## α-cristobalite SiO$_{2}$(101) surface with 4.9 single silanol groups per nm², band of the O-H stretch of hydrogen-bonded OH bonded to Si (one mode per cell) at the reacting site after the step Hf-O-H* + SiMe3(NMe2) → Hf-O-SiMe3* + HNMe2 (earlier: HfCl4 binds at O-H and loses Cl as HCl, then H2O replaces the grafted group's Cl with OH, releasing HCl (three times)), 1.6 nm² surface cell
r2SCAN+rVV10 results
remark: not checked against measurements; the product may have lower forms
integrated IR absorption intensity per cell, polarised along the surface normal: 150 km/mol

## In-Ga-Zn oxide (amorphous, 3:1:1 metal atomic ratio), In atom (with a share of the trapped electrons; neighbours O at 2.12, 2.13, 2.27 and 2.38 Å; nearest metal Ga at 2.76 Å; 1.62 Å from the defect) at an O vacancy (charge 0; the missing O was bonded to 2 In and 1 Ga; nearest metals In at 1.6 Å, Ga at 1.7 Å, In at 2.2 Å, In at 3.1 Å and Zn at 3.5 Å)
DFT-r2SCAN results
remark: not checked against measurements; a learned potential made the glass; with the core hole its sign may differ
initial-state ΔBE(In 1s) vs. the In mean in the defect-free film: 0.39 eV
In 1s binding energy shift without final-state effects, relative to the same atom in the absence of the defect: 0.47 eV

## C substituting for Si at the coincidence interface of tetragonal MoSi$_{2}$(110) with N-terminated wurtzite AlN(000$\bar{1}$), one solute atom per 0.71 nm², with AlN strained -2.8% and -3.1% to fit a 4:9 surface-cell match at 0.1° rotation
DFT-r2SCAN results
remark: not checked against measurements; an idealized interface, with no sites tried inside the AlN; the solute relaxes over 1 Å off that site
minimum segregation energy over all sites, relative to a substitutional site in bulk MoSi$_{2}$ (negative if bound): -1.69 eV

## breaking of the Si-O bond of Si(OH)$_{3}$-OH by acid hydrolysis with H$_{3}$O⁺ as the aqueous etchant, 6 additional explicit water molecules, 1 M etchant, associative mechanism
LC-ωPBE-D3(BJ)/SMD//B3LYP-D4 results
remark: this method missed its lab check; in ωB97M-V/SMD it lies below a neighboring minimum, so is no barrier from that side; probably too high, as the hydronium must stay beside the bond
G$_{rel}$ of the Si–O bond-forming, H-transfer transition state TS1 (25 °C, zero at separated reactants): 62.6 kJ/mol
Gibbs energy ΔG of transition state 2 (transfer of hydrogen) relative to the infinitely separated reactants at 25 °C: 59.4 kJ/mol

## free-standing ZrO$_{2}$ slab (parent phase: monoclinic P21/c, orientation: ($\bar{1}$11), cation layers: 6), 2 substitutional In (surface-layer Zr site) and 1 V_O per 44 Å² supercell, clean slab
r2SCAN+rVV10 results
remark: not checked against measurements
dopant-induced mean bond-vector change of cation layer 1 (layers counted from the face near the dopants): 0.39 angstrom
dopant-induced mean bond-vector change of cation layer 2 (layers counted from the face near the dopants): 0.08 angstrom
dopant-induced mean bond-vector change of cation layer 3 (layers counted from the face near the dopants): 0.03 angstrom
dopant-induced mean bond-vector change of cation layer 4 (layers counted from the face near the dopants): 0.01 angstrom
dopant-induced mean bond-vector change of cation layer 5 (layers counted from the face near the dopants): 0.01 angstrom
dopant-induced mean bond-vector change of cation layer 6 (layers counted from the face near the dopants): 0.01 angstrom

## an O vacancy near the interface of amorphous HfO2 on amorphous InGaZn4O7, 5.4 Å into the amorphous HfO2 from interface 1, total charge +2, reaction: H in the O vacancy + H on a nearby anion → the vacancy + H2
HSE06 + transition-state theory with a kT/h prefactor results
remark: one path at one site in one model; the vacancy has moved by the end; not checked against measurements
zero-point-corrected log10 of the reverse reaction rate in s⁻¹ at 125 °C: 9.5
zero-point-corrected log10 of the reverse reaction rate in s⁻¹ at 400 °C: 11.1

## beta-Ga$_{2}$O$_{3}$ [C2/m], complex of a sulfur-on-oxygen substitution and a nitrogen-on-oxygen substitution, charge 0, spin 1/2, on the O site with 3 Ga at a mean 1.91 Å and the O site with 3 Ga at a mean 1.87 Å, about C1 symmetry, nucleus: Ga with 4 O at 1.83 to 1.86 Å, 3.29 Å from the atom with the most spin
DFT-HSE06 results
remark: this charge is never the stable one; the isotropic part lacks core polarization
Fermi contact term for ⁶⁹Ga: -8.26 MHz
axial hyperfine coupling constant b of ⁶⁹Ga (with A∥ = a + 2b): 0.39 MHz

## amorphous Ga-Zn oxide (Ga:Zn = 5:1), O atom (bonded to 2 Ga and 1 Zn at 1.84 to 1.96 Å), defect-free, quenched sample 6
r2SCAN with semicore states results
remark: such values missed their lab check; a learned potential made the glass
C_Q (e²qQ/h) of ¹⁷O: 3.78 MHz

## adsorbed Mo monomer at a type-B step (triangular microfacet) on Ag(111)
transition-state theory on r2SCAN+rVV10 results
remark: this method missed its lab check on barriers; the adatom is metastable, as it's lower once it enters or rearranges the surface; only a scale, as the barrier is under 3 kT
on-terrace surface-diffusion hopping rate per path at 25 °C: 3.6e+11 s⁻¹
on-terrace surface-diffusion hopping rate per path at 100 °C: 4.5e+11 s⁻¹
on-terrace surface-diffusion hopping rate per path at 250 °C: 5.9e+11 s⁻¹
on-terrace surface-diffusion hopping rate per path at 400 °C: 6.8e+11 s⁻¹

## CH$_{3}$CH$_{2}$OH* → CH$_{3}$CH$_{2}$O* + H* on EtCp-precovered Mo(110) (2.3 EtCp/nm²), supercell area of 1.75 nm²
optB88-vdW//rev-vdW-DF2 results
remark: the same calculation in rev-vdW-DF2 missed its lab check on clean surfaces' barriers; it binds differently on the clean surface; the clean surface's cell may differ in width
ΔE$_{a}$,app (covered − clean), with gas-phase reference states: 0.25 eV

## clean (0001) surface of Co, reaction WF6 → WF5* + F* (dissociative adsorption), 0.84 nm² supercell
r2SCAN+rVV10 results
remark: this method missed its lab check on barriers; a higher saddle may lie on the way; the saddle covers only a later part of the step
activation barrier relative to the start of the reaction pathway: 0.10 eV
energy of the transition state above the separated reactants: -0.73 eV
maximum uphill energy along the reaction pathway, from any state to any later one: 0.10 eV

## the gas-phase ligand exchange Hf(N(CH3)2)4 + Si2H6 → HfH(N(CH3)2)3 + CH3N(CH3)SiH2SiH3
transition-state theory with Eckart tunneling on PW6B95-D3(BJ)//ωB97X-D3(BJ) results
remark: not checked against measurements
log₁₀[k$_{∞}$(100 °C)/(cm³ molec⁻¹ s⁻¹)]: -17.8
log₁₀[k$_{∞}$(200 °C)/(cm³ molec⁻¹ s⁻¹)]: -17.4
log₁₀[k$_{∞}$(300 °C)/(cm³ molec⁻¹ s⁻¹)]: -17.1
log₁₀[k$_{∞}$(400 °C)/(cm³ molec⁻¹ s⁻¹)]: -16.8

## Si(111), with one OH on each top Si atom, reaction O-H* + SiH3(NiPr2) → O-SiH3* + HNiPr2 (first ligand exchange), cell area 1.15 nm²
r2SCAN+rVV10 results
remark: its k-points omit Γ, so the gap may be too wide
slab HOMO energy vs. vacuum before reaction: -4.56 eV
energy of the slab's lowest unoccupied state relative to the vacuum level before reaction: -3.25 eV
energy of the slab's highest occupied state with respect to vacuum after reaction and desorption of any gaseous byproduct: -4.61 eV
slab ε$_{LUMO}$ referenced to the vacuum level (after the step, any evolved gas removed): -3.31 eV

## In-Ga-Zn oxide (amorphous, 4:1:1 metal atomic ratio), O atom (neighbours Ga at 1.83 Å (which has 4 O), In at 2.08 Å (6 O), In at 2.12 Å (5 O); 2.74 Å from the defect) at interstitial H (charge -1; as H on metal; nearest metals Zn at 1.6 Å, In at 2.4 Å, Ga at 2.9 Å, In at 3.0 Å and In at 3.0 Å)
HSE06 on r2SCAN geometries results
remark: such values missed their lab check; a learned potential made the glass; usually not the lowest form at this charge
C_Q (e²qQ/h) of ¹⁷O: 5.60 MHz
asymmetry parameter η of the electric field gradient tensor: 0.66

## surface step BH$_{2}$OC(CH$_{3}$)(CHC(CH$_{3}$)(O))* → BHOC(CH$_{3}$)(CHC(CH$_{3}$)(O))* + H* on the Ni(111) surface
harmonic transition-state theory on r2SCAN+rVV10//rev-vdW-DF2 results
remark: the same calculation in rev-vdW-DF2 missed its lab check on barriers; a lower, chelated state may have been missed
200 °C forward rate constant, log10(k/s⁻¹): 12.2
300 °C forward rate constant, log10(k/s⁻¹): 12.4
400 °C forward rate constant, log10(k/s⁻¹): 12.6

## hafnium zirconium oxide (HfZrO$_{4}$) [Pc], tungsten-on-hafnium substitution, polar orthorhombic phase, Hf and Zr in alternate (001) planes, charge -2, spin 1, about C1 symmetry, nucleus: Zr with 7 O at 2.06 to 2.33 Å and 1 W at 2.87 Å, 2.87 Å from the atom with the most spin
PBEsol on HSE06 geometries results
remark: hardly checked against measurements for such a metal; this charge is never the stable one; the isotropic part is numerically unsure by about 3 MHz; the isotropic part lacks core polarization
a$_{iso}$(⁹¹Zr): 1.89 MHz

## hydrogenated amorphous carbon (a-C:H) with 36% H (modelled as C96H54), reaction C=C + NH3 → C(NH2)-CH of one molecule with one C=C bond, at one 1.34 Å bond picked as typical, with the attacked C bonded to 1 H and 2 C, and the double bond's other C to 3 C at angles of 117° and 126° to the bond
r2SCAN+rVV10 results
remark: the glass is a bond-switching model
calculated HOMO–LUMO gap at Γ of the initial molecule-free cell: 2.22 eV
calculated supercell band gap at Γ with the unreacted molecule nearby: 2.31 eV
calculated gamma-point energy gap of the simulation cell at the TS geometry: 1.23 eV
calculated HOMO–LUMO gap of the product cell at Γ: 2.32 eV

## the gas-phase ligand exchange SiH3Br + AlH3 → SiH4 + AlH2Br
transition-state theory with Eckart tunneling on ωB97M-V//ωB97X-D3(BJ) results
remark: not checked against measurements; overstated, as the saddle lies below the reactants
log10 P$_{rxn}$ (per collision, T = 100 °C, high-pressure limit): -4.2
log10 P$_{rxn}$ (per collision, T = 200 °C, high-pressure limit): -4.0
log10 P$_{rxn}$ (per collision, T = 300 °C, high-pressure limit): -3.9
log10 P$_{rxn}$ (per collision, T = 400 °C, high-pressure limit): -3.8

## reaction Ir(C2H4)2(acac)* → Ir(C2H4)(acac)* + C2H4* on Ir(211) precovered with 1.6 acac per nm², 1.82 nm² cell, acac: acetylacetonate
harmonic transition-state theory on optB88-vdW//rev-vdW-DF2 results
remark: the same calculation in rev-vdW-DF2 missed its lab check on clean surfaces' barriers; the layer has a lower arrangement that the search missed; the barrier may be too high, as the path starts above the reactants' lowest state; the layer rearranges into a higher form than its reference, and a lower one may exist; the search may have missed a lower arrangement of the layer; DFT didn't follow the whole path; may be too fast, as any rise to the separated fragments isn't counted
200 °C forward rate constant, log10(k/s⁻¹): 6.3
300 °C forward rate constant, log10(k/s⁻¹): 7.4
400 °C forward rate constant, log10(k/s⁻¹): 8.1
log10 of the reactive sticking coefficient at 300 °C, neglecting site blocking by the layer: 0.0

## ruthenium silicide (RuSi) [Pm$\bar{3}$m], aluminum in an interstitial position
PBEsol on r2SCAN geometries results
remark: not checked against measurements; it pushes an atom of Si off its site
solution energy of Al relative to bulk Al: 5.85 eV

## bare Ru(0001) slab, C atom (in C5H16NSi2; bonded to 3 H and Si; one of 5 alike) of reacted SiMe3(NHSiMe3) (split into C5H16NSi2 (on Ru) and CH3 (on Ru)), adsorption density 0.99 nm⁻²
PBEsol ΔSCF on r2SCAN+rVV10 geometries results
remark: not checked against measurements; other products may be lower
core-level C 1s binding-energy shift (relative to C bonded to 3 H and Si in gaseous SiMe3(NHSiMe3), after adding the adsorbate-free surface's work function): -0.55 eV

## an N dangling bond (backed by two Si and one Ga) near the interface of Si3N4 on the polar faces of Al0.25Ga0.75N, 1.4 Å into the amorphous Si3N4 from interface 1, the metal face, (0001), of Al0.25Ga0.75N against Si3N4, total charge 0, reaction: N-H + H′2 → N-H′ + HH′
r2SCAN+rVV10 + transition-state theory with a kT/h prefactor results
remark: one path at one site in one model; more than one step, with one saddle converged; not checked against measurements
log10 of the forward rate constant (s⁻¹) from the ZPE-corrected barrier at 125 °C: -6.4
log10 of the forward rate constant (s⁻¹) from the ZPE-corrected barrier at 400 °C: 1.7
zero-point-corrected log10 of the reverse reaction rate in s⁻¹ at 125 °C: -6.4
zero-point-corrected log10 of the reverse reaction rate in s⁻¹ at 400 °C: 1.7

## the aqueous equilibrium [GeF(H2O)2]⁺ + F⁻ ⇌ [GeF2(H2O)] + H2O
PBE0-D3(BJ)/SMD//B3LYP-D4 with 12 explicit outer waters results
remark: the same calculation in ωB97M-V/SMD missed its lab check; the method's mean absolute error on like measurements is 3.3 log units
log10 of the stability constant at 25 °C: 5.3

## CdTe [F-43m], in compression along [100], other stresses relaxed
DFT-r2SCAN results
σ$_{true}$ (compression positive) at compressive strain ε = 24%: 2.66 GPa
σ$_{true}$ (compression positive) at compressive strain ε = 26%: 2.84 GPa
σ$_{true}$ (compression positive) at compressive strain ε = 28%: 3.08 GPa

## titanium silicide (TiSi$_{2}$) [Cmcm], freestanding (110) thin film (t = 1.14 nm), 20-layer slab, Si-terminated on both sides, outermost Si–Si interlayer spacing 0.40 Å before relaxation, transport along [1$\bar{1}$0] at 300 K
DFT-r2SCAN results
remark: not checked against measurements
G$_{ball}$/W (ΔE$_{F}$ = -0.2 eV): 2.97 G₀/nm
G$_{ball}$/W (ΔE$_{F}$ = -0.1 eV): 2.85 G₀/nm
G$_{ball}$/W (ΔE$_{F}$ = +0.1 eV): 4.00 G₀/nm
G$_{ball}$/W (ΔE$_{F}$ = +0.2 eV): 3.35 G₀/nm

## amorphous indium gallium oxide with an atomic In:Ga ratio of 3:1, Ga atom (bonded to 6 O at 1.90 to 2.17 Å), melt-quench model no. 7, without defects
r2SCAN with semicore states results
remark: such values missed their lab check; a learned potential made the glass
⁷¹Ga quadrupole coupling constant (C_Q): -12.7 MHz

## θ-TaN(0001), with a full layer of NH in the places of the next N, surface N atom (bonded to 3 Ta, and to Ta of the adsorbate; 0.2 Å above the adsorbate-free surface's top heavy atom) beside the adsorbed product of the step N-TaCl4* + NH2 → N-TaCl3(NH2)* + Cl (earlier: TaCl5 binds at N-H and loses Cl as HCl), adsorption density 1.12 nm⁻²
PBEsol ΔSCF on r2SCAN+rVV10 geometries results
remark: its lab check passed, but had no case like this; an idealized termination; the slab is probably too thin, so it may be 0.4 eV off; the product may have lower forms
binding energy of the N 1s photoemission line (zero at the Fermi level, calibrated using one measured line): 396.90 eV
nitrogen 1s core-electron binding energy shift (ΔCEBE) from the same level in the substrate: -1.33 eV

## cubic BP, tantalum in an interstitial position, defect charge +1, concentration 1e20 cm⁻³, carrier-phonon scattering not included
PBEsol (partly with r2SCAN force constants) + T-matrix and Boltzmann transport results
remark: the same calculation in r2SCAN missed its lab check on dopants that give free carriers; from a small supercell, whose images affect the defect strongly
relative reduction in κ$_{ph}$ (300 K): 85 %
300 K thermal resistivity rise due to defects: 11 m K/kW

## hydrogen-passivated Ge(100)-2×1 surface with a single H on every dimer atom, F atom (bonded to Ge of the surface; 0.1 Å above the adsorbate-free surface's top heavy atom) of reacted ClF3 (split into ClF (on H) and 2 × F (on Ge)), adsorption density 0.78 nm⁻²
HSE06 ΔSCF on r2SCAN+rVV10 geometries results
remark: not checked against measurements; other products may be lower
F 1s core-level shift vs. the mean of the 3 F atoms bonded to Cl in gas-phase ClF$_{3}$: -4.55 eV

## reaction TiCpCl3(g) + 2 SiHCl3(g) + 2 H2(g) → TiSi(s) + SiCl4(g) + CpH(g) + 5 HCl(g)
CCSD(T) with measured sublimation enthalpies and rev-vdW-DF2's formation energy of the solid results
ΔH$_{rxn}$(298 K): 4.40 eV

## Si2Cl6 adsorbed on Si-terminated tetragonal MoSi2(112) precovered with 3.0 (Cp) per nm², supercell area of 1.65 nm²
rev-vdW-DF2 results
remark: this method missed its lab check on clean surfaces; the search may have missed a lower arrangement of the layer; the clean surface's cell may differ in width
change in E$_{ads}$ with respect to the pristine surface (positive = less strongly bound): -0.03 eV

## bare GaAs(110), reaction H2S → SH* + H* (dissociative adsorption), 1.35 nm² cell
transition-state theory on ωB97M-V//r2SCAN+rVV10 results
remark: r2SCAN+rVV10 missed its lab check on barriers
log10 of the surface reaction rate constant in s⁻¹, starting from the adsorbed state, at 300 °C: 3.1
log10 of the surface reaction rate constant in s⁻¹, starting from the adsorbed state, at 400 °C: 4.6